At the PBEsol level, the (010) surface plane of monoclinic MgCdZn$_{2}$O$_{4}$ (magnesium cadmium zinc oxide) (space group No. 8) (6.7 Å thin film) shows an E$_{vac}$ − E$_{VBM}$ of 5.80 eV.
At the revTPSS level, orthorhombic BaCl$_{2}$F$_{2}$Sr(110) (space group No. 74) (6.5 Å thin film) shows an E$_{vac}$ − E$_{VBM}$ of 6.58 eV.